Computed values

ordered AgGaTe0.5S1.5 in C2, #5
functional: strained cells' stresses (r2SCAN)
P-wave modulus M as provided to AMSET: 83 GPa

Ag2MgGeO4 in Pc, #7, temperature: 600, bands: hse06, carriers: electrons, doping: 19
functional: strained cells' stresses (r2SCAN)
P-wave modulus M as provided to AMSET: 122 GPa

ordered Mg0.5Zn0.5S in Pna2_1, #33, temperature: 900, bands: hse06, carriers: electrons, doping: 19
functional: strained cells' stresses (r2SCAN)
P-wave modulus M as provided to AMSET: 103 GPa

HgZn2Se3 in Imm2, temperature: 300, bands: hse06, carriers: holes, doping: 19
functional: strained cells' stresses (r2SCAN)
P-wave modulus M as provided to AMSET: 91 GPa

columbite-type MgV2O6 in Pbcn
functional: strained cells' stresses (r2SCAN)
P-wave modulus M as provided to AMSET: 238 GPa

CaHgO2 in R-3m, temperature: 300, bands: hse06, carriers: electrons, doping: 19
functional: strained cells' stresses (r2SCAN+rVV10)
P-wave modulus M as provided to AMSET: 100 GPa

Mg2Te3O8 in C2/c, #15
functional: strained cells' stresses (r2SCAN)
P-wave modulus M as provided to AMSET: 97 GPa

Tl3AgTe2 in P21/c
functional: strained cells' stresses (r2SCAN+rVV10)
P-wave modulus M as provided to AMSET: 43 GPa

CuIn5Se4S4 in P-42m, #111
functional: strained cells' stresses (r2SCAN)
P-wave modulus M as provided to AMSET: 60 GPa

KSi in I4_1/acd, #142
functional: strained cells' stresses (r2SCAN)
P-wave modulus M as provided to AMSET: 34 GPa

CuGa3P2Se2 in P-4m2, temperature: 600, carriers: holes, doping: 19
functional: r2SCAN
P-wave modulus M as provided to AMSET: 137 GPa

half-Heusler HfPdSn
functional: strained cells' stresses (r2SCAN)
P-wave modulus M as provided to AMSET: 222 GPa

AgGaGe2Se6 in Cc, #9
functional: strained cells' stresses (r2SCAN)
P-wave modulus M as provided to AMSET: 40 GPa

CaFe2O4-type SrY2O4
functional: strained cells' stresses (r2SCAN)
P-wave modulus M as provided to AMSET: 213 GPa

In2S3 in R-3c, #167, temperature: 300, bands: hse06, carriers: holes, doping: 19
functional: strained cells' stresses (r2SCAN)
P-wave modulus M as provided to AMSET: 120 GPa

PbSiO3 in R-3
functional: strained cells' stresses (r2SCAN+rVV10)
P-wave modulus M as provided to AMSET: 102 GPa